Simulation summary

2H-MoTe2 (space group P63/mmc) by DFT-LDA => hole mass (harmonic mean over directions) 1.547 m_e
Cu2HfSSe2 (space group No. 12), +2.4% axial strain in the [010] direction by hybrid DFT (HSE06) => computed band gap 1.64 eV
CdGeS2 (space group P4/mmm) by GAM => elastic constant C33 101.7 GPa, elastic constant C44 32.03 GPa, Poisson's ratio (Hill average) 0.252, longitudinal speed of sound in a polycrystal 4.595 km/s, transverse speed of sound in a polycrystal 2.647 km/s, elastic Debye temperature 313.0 K
Sc5Bi (space group No. 65) by DFT (PBEsol) => formation energy -0.26 eV per atom
wurtzite-derived orthorhombic ZnSnN2 (space group No. 33) by HSEsol => computed smallest direct gap 1.353 eV
CrBr2 (space group No. 12) by PBEsol+DMFT => largest lasting moment of a d shell in the paramagnet 4.001 μB, largest instantaneous moment of a d shell 4.059 μB
Ca2PdAu3Ga2 (space group No. 156) by MACE-MPA-0 (machine-learned potential) => shear modulus (Hill average) 25.48 GPa, Young's modulus (Hill average) 66.74 GPa, elastic constant C11 104.7 GPa, elastic constant C12 59.60 GPa, elastic constant C13 36.13 GPa, elastic constant C33 72.22 GPa
Mg4SSe2Te (space group No. 25), at p = 2 GPa by DFT (PBEsol) => computed band gap 1.93 eV